Calculated properties

Compound & Space group & Case & Functional & Remark & Result & lab value \\
\hline
Ga0.867As0.133P & F-43m & random alloy & DFT (r2SCAN) & The cell didn't keep the structure that is given, since it was strained by 5%, so its values are those of a distorted form & mixing energy 27.9 meV per atom; symmetric Margules parameter W 0.483 eV per shared site; D_calc 4.08 g/cm3; excess volume relative to Vegard's law -0.5 % & - \\
hexagonal Sr3Ba3Sb2N2 & P63/mmc & carbon-for-antimony substitution, site 2a at 0 0 0 & r²SCAN+rVV10 with HSE06 band edges & - & zero-phonon line energy E_ZPL for capture of a hole by the defect with charge -1 0.84 eV; reorganization energy for hole capture by the q = -1 defect 0.31 eV; average vibrational quantum for hole capture by a center of charge -1 27 meV; lower limit of the Huang-Rhys parameter for hole capture at q = -1 11.4; classical hole capture barrier (q = -1) 0.23 eV; E_em (radiative h⁺ capture, initial charge -1) 0.53 eV & - \\
cubic carbon & Fd-3m & complex of an arsenic substitutional and a silicon substitutional & hybrid DFT (HSE06) & - & pairing energy for As_C^• + Si_C^× -> (As_C-Si_C)^• (energy cost of separating the pair) -1.95 eV; pairing energy for As_C^× + Si_C^× + e⁻ -> (As_C-Si_C)′ (energy cost of separating the pair) -0.63 eV & - \\
2H-MoS2 & P63/mmc & Er on Mo's site & r²SCAN+rVV10 with HSE06 band edges & further charges may be stable; 4f levels left out & acceptor level (0/-1) above E_v 0.15 eV; acceptor level (0/-1) below E_c 1.32 eV & - \\
TiSn3O8 & Immm & Nb on Ti's site & r²SCAN with HSE06 band edges & further charges may be stable & zero-phonon line energy E_ZPL for capture of a hole by the defect with charge 0 2.90 eV; reorganization energy for hole capture by the q = 0 defect 0.75 eV; average vibrational quantum for hole capture by a center of charge 0 81 meV; lower limit of the Huang-Rhys parameter for hole capture at q = 0 9.3; classical hole capture barrier (q = 0) 1.53 eV; E_em (radiative h⁺ capture, initial charge 0) 2.14 eV & - \\
triclinic FeB2O4(0 1 1) surface & P-1 & B termination above 2 O & r²SCAN+U & - & surface energy 0.46 J/m2 & - \\
2H-tungsten diselenide & P63/mmc & iridium-for-tungsten substitution & r²SCAN+rVV10 with HSE06 band edges & further charges may be stable & number of unpaired spins in charge state +1 0.00; number of unpaired spins in charge state 0 1; number of unpaired spins in charge state -1 0.00 & - \\
orthorhombic potassium tritelluride(2 1 0) surface & Pnma & KTe termination above Te & r²SCAN+rVV10 & - & surface energy 0.28 J/m2 & - \\
orthorhombic In2SiF6(0 1 3) surface & Fmmm & In termination above F, F and SiF2, from the bulk band edges & hybrid DFT (HSE06) & - & conduction band minimum below the vacuum level 2.78 eV & - \\
rock salt mercury telluride(1 1 0) surface & - & a half layer of HgTe termination above HgTe & r²SCAN+rVV10 & - & E_vac − E_F 4.98 eV & HgTe (F-43m): work function = 5.9 eV \\
monoclinic barium magnesium disilicate & - & - & DFT (r2SCAN) & - & volume 14.9 Å3/atom & - \\
wurtzite gallium nitride & - & complex of a beryllium-for-gallium substitution and a fluorine-for-nitrogen substitution & DFT (r2SCAN) & - & metastable acceptor level (0/-1) above E_v 2.12 eV & - \\